DFT results

crystal & symmetry & theory & formation energy [eV per atom] \\
\hline
Ba3Au4P2 & C2/m & r2SCAN+rVV10 & -0.92 \\
Na2MgRh2O6 & C2/m & DFT (r2SCAN) & -1.55 \\
Ni2PdGa3 & P4/mmm & DFT (r2SCAN) & -0.41 \\
NaScNp2O8 & Cmmm, #65 & DFT (r2SCAN) & -3.07 \\